First-principles data

crystal	symmetry	case	functional	result
Ca5 La1 N4(100)	No. 12	22.7 Å film	HSEsol	E_vac − EF 3.11 eV
Ag3 Hf1 S4	No. 215	-	r2SCAN	N(E) within ~0.4 eV of EF 0.685 states/eV per atom